We ran r2SCAN+U on VO2 in #87 and found that its effective density of valence states at 300 K is 6.3e+19 per cm³, its distance to the next valence band of its spin is 0.20 eV and its distance to the valence top of the other spin is 1.55 eV. We ran r²SCAN on YV6Sn2Ge4 in P6/mmm and found that its mean Bader basin volume (Y) is 14.2 Å³, its mean Bader basin volume (V) is 11.9 Å³, its mean Bader basin volume (Sn) is 22.2 Å³ and its mean Bader basin volume (Ge) is 21.1 Å³.